LiMg5B10C2 in Amm2 by DFT (r2SCAN) -> average volume per atom 9.0 Å3/atom
carborundum (SiC) in #166, temperature: 300 by derived from AMSET without the carriers' screening of phonons (r2SCAN's bands fitted to HSE06's, with spin-orbit coupling), and from the phonons' Boltzmann equation (r2SCAN) -> peak p-type ZT at 900 K with the lattice thermal conductivity scaled from 300 K 0.35
WMoSe4 in #51 by rev-vdW-DF2 -> average volume per atom 20.6 Å3/atom
RbLuF4 in #14 by DFT (r2SCAN) -> optical permittivity ε_opt 2.17, min. optical phonon freq. (Γ point) 36 cm⁻¹, highest Γ-point phonon frequency including LO–TO splitting 523 cm⁻¹
Au3Si4P4H in P63mc by Meep, on r2SCAN with the gap of HSE06 -> wire grid polarizer contrast ratio at 248 nm 39.3 dB, WGP transmittance at 248 nm 42 %
CaLaAgSeS2 in #62, (101) face by DFT (r2SCAN) -> E_vac − E_VBM 5.44 eV
PrBiHf2O7 in #9 by DFT (r2SCAN) -> rigidity modulus 76 GPa, E 187 GPa
RuSe2 in Pa-3, temperature: 300, mass of: Se, mass: 32.1 by Boltzmann equation in r2SCAN, with Se's mass set to 32.1 -> coherence fraction κC/(κP + κC) at 300 K from r2SCAN BTE calculations with one element's mass modified 1.00 %, Γ_4ph/Γ_total of heat-carrying phonons at 300 K (r2SCAN, BTE, mass of one element changed) 2.0 %, phonon MFP at 50% κL accumulation at 300 K from the r2SCAN BTE with the atomic mass of one element modified 125.9 nm, κL along a at 300 K (BTE, r2SCAN, one element's mass modified) 25.67 W/m·K, κL along b at 300 K (r2SCAN, phonon BTE, modified mass for one element) 25.67 W/m·K, phonon thermal conductivity in the c direction at 300 K from the BTE with r2SCAN force constants and one element assigned a different mass 25.67 W/m·K